Calculated properties

Calculations on ordered NaMgSb0.5P0.5 (space group P4mm) with r²SCAN yield a volume of 24 Å³/atom.
Calculations on Au3La2Sr (space group Cmmm) with r²SCAN yield a volume of 27 Å³/atom.
With r2SCAN+rVV10, we obtain for C19H16BrP (space group P2_1) an electrons per atom (filled shells, C 2p) of 3.1, an electrons per atom (filled shells, H 1s) of 0.7, a band centre from the valence band top (filled shells, H 1s) of -5.99 eV, an electrons per atom (filled shells, P 3p) of 3.1, a band centre from the valence band top (filled shells, P 3p) of -3.36 eV and an electrons per atom (filled shells, Br 4p) of 5.0.
With r2SCAN+rVV10, we obtain for AlRhCa2 (space group R3m) an electrons per atom (filled shells, Rh 4d) of 8.8, a band centre from the Fermi level (filled shells, Rh 4d) of -2.51 eV, an electrons per atom (filled shells, Al 3p) of 2.4 and a band centre from the Fermi level (filled shells, Al 3p) of -2.59 eV.
Calculations on Tl3NbSe4 (space group I-43m) with r2SCAN+rVV10 yield an electron effective mass of 1.60 m_e.
With r²SCAN, we obtain for Zr2Fe3Ni (space group P63/mmc) a formation energy of -0.2 eV/atom.
With r²SCAN, we obtain for IrFeMg2As2 (space group P-1) a formation energy of -0.4 eV/atom.
With r²SCAN, we obtain for Zn23Gd6 (space group Fm-3m) a log moment slope with log volume of 0.03 and a hydrostatic bulk modulus of 80.8 GPa.
With r2SCAN+rVV10, we obtain for SrCaIrSi (space group R3m) a resistivity times mean free path along worst axis of 38.6 ×10⁻¹⁶ Ω m².
Calculations on Bi2Cs3I6Cl3 (space group P-3m1) with r2SCAN+rVV10 yield a nearest neighbours (Bi–Cl) of 2.89 Å, a nearest neighbours (Bi–I) of 2.93 Å, a nearest neighbours (Cs–Cl) of 3.93 Å and a nearest neighbours (Cs–I) of 4.02 Å.
With r2SCAN+rVV10, we obtain for MnH2Te2 (space group C2/m) a mean Bader basin volume (Mn) of 12.0 Å³, a mean Bader basin volume (H) of 10.1 Å³ and a mean Bader basin volume (Te) of 38.3 Å³.
Calculations on GaPd3Mn2 (space group Cmmm) with r²SCAN yield a field gradient Vzz (Ga) of -2.36 ×10²¹ V/m², a field gradient's asymmetry (Ga) of 0.46, a quadrupole coupling size (Ga) of 9.75 MHz and a highest NQR line (Ga) of 5.04 MHz.
With r²SCAN, we obtain for PdNi2Mn (space group P4/mmm) a states at the Fermi level of 0.48 per eV per atom.
Calculations on C14H15N3O3 (space group P-1) with r2SCAN+rVV10 yield a mean Bader basin volume (C) of 9.8 Å³, a mean Bader basin volume (H) of 5.0 Å³, a mean Bader basin volume (O) of 17.4 Å³ and a mean Bader basin volume (N) of 13.0 Å³.
Calculations on WKRb2O3F3 (space group Fmm2) with r²SCAN yield a formation energy of -2.7 eV/atom.
Calculations on UPtCsO6 (space group Imma) with r²SCAN yield a permittivity at 633 nm (ε1) of 6.0 and a permittivity at 633 nm (ε2) of 0.55.
Calculations on SnCaBa (space group Pnma) with r²SCAN yield a distance to the next valence band of 0.00 eV.
With r²SCAN, we obtain for AlPt4La2Si3 (space group P-4m2) a mean Bader basin volume (La) of 20.1 Å³, a mean Bader basin volume (Pt) of 24.7 Å³, a mean Bader basin volume (Al) of 6.8 Å³ and a mean Bader basin volume (Si) of 13.1 Å³.
Calculations on Cu2InSeS2 (space group Cc) with r²SCAN yield a mean Bader basin volume (Cu) of 13.9 Å³, a mean Bader basin volume (In) of 19.3 Å³, a mean Bader basin volume (Se) of 28.9 Å³ and a mean Bader basin volume (S) of 24.4 Å³.
With r²SCAN, we obtain for AuAg4Se2 (space group Cc) a mean Bader charge (Ag) of 0.30 e, a mean Bader charge (Au) of -0.25 e and a mean Bader charge (Se) of -0.48 e.
With r²SCAN, we obtain for Zn2NiLa5 (space group Pbam) a width of hyperbolic range of 0.00 eV and a mean interband ε2 from 800 to 2500 nm of 45.
With r²SCAN, we obtain for AlNi2Ca (space group P6_3/mmc) an interband ε2 (0.5 eV) of 9.7, an interband ε2 (0.75 eV) of 4.7, an interband ε2 (1 eV) of 18, an interband ε2 (1.25 eV) of 17, an interband ε2 (1.5 eV) of 11 and an interband ε2 (2 eV) of 10.
With r2SCAN+rVV10, we obtain for K8Bi2Te (space group Immm) a formation energy of -0.7 eV/atom.
With r²SCAN, we obtain for PtPd6Hf (space group P4/mmm) a plasma frequency of 4.02 eV, a rms Fermi velocity of 3.41 ×10⁵ m/s, a resistivity times mean free path of 12.9 ×10⁻¹⁶ Ω m², a lowest plasma frequency of 3.79 eV, a highest plasma frequency of 4.13 eV and a resistivity times mean free path along best axis of 12.9 ×10⁻¹⁶ Ω m².
With HSE06, we obtain for BeCa2N2 (space group I4/mmm) a computed band gap of 2.0 eV.
With r2SCAN+rVV10, we obtain for In3AsSe3 (space group Cm) a computed band gap of 0.4 eV.
Calculations on KCaRuCl6 (space group P-31c) with r2SCAN+rVV10 yield an electron effective mass of 34.00 m_e.
With r²SCAN, we obtain for V2RuPt (space group C2/m) a formation energy of -0.5 eV/atom.
With r2SCAN+rVV10, we obtain for KNaMnSe3 (space group P-1) a states at the Fermi level of 0.22 per eV per atom.
With r2SCAN+rVV10, we obtain for the Mössbauer hyperfine parameters of 189Os in OsCs2I2Cl4 (space group I4/mmm) an isomer shift against a source of ¹⁸⁹Ir (Os) of 0.97 mm/s.
With r²SCAN, we obtain for RhNiMg4 (space group I422) a resistivity times mean free path along worst axis of 18.6 ×10⁻¹⁶ Ω m².
With r²SCAN, we obtain for DyCoSi (space group Pnma) an electrons per atom (filled shells, Dy 5d) of 2.4, a band centre from the Fermi level (filled shells, Dy 5d) of -2.58 eV, an electrons per atom (filled shells, Co 3d) of 7.9, a band centre from the Fermi level (filled shells, Co 3d) of -1.91 eV, an electrons per atom (filled shells, Si 3p) of 3.0 and a band centre from the Fermi level (filled shells, Si 3p) of -3.02 eV.